Computed values

Calculations on the aqueous reaction CH3C(O)OOH + H16GeO2Si9 (SMILES O[Si]1(O)[SiH]2[SiH2][SiH]3[SiH2][SiH]([SiH2]2)[SiH2][GeH]1[SiH2]3) → CH3COOH + H16GeO3Si9 (SMILES O[Si]1(O)[O][GeH]2[SiH2][SiH]3[SiH2][SiH]([SiH2][SiH]1[SiH2]3)[SiH2]2) (purely implicit solvation in pure water, undissociated molecules at 1 M) with LC-ωPBE-D3(BJ)/SMD//B3LYP-D4 (remark: checked against only a few measurements) yield a ΔG_rxn at 25 °C of -442.3 kJ mol⁻¹.